DFT results

Within HSE06 on r2SCAN geometries, an O atom (bonded to 1 In and 3 Zn; 3.89 Å from the defect) at an O vacancy holding one H (charge +1; as H on metal; the missing O was bonded to 1 In, 1 Ga and 1 Zn; nearest metals Ga at 2.0 Å, In at 2.1 Å, Zn at 2.7 Å, In at 3.1 Å and Ga at 3.4 Å) in amorphous InGaZnO4 (cooled at 270 K/ps) (remark: such values missed their lab check; a learned potential made the glass) is found to have a C_Q(¹⁷O) of -2.10 MHz.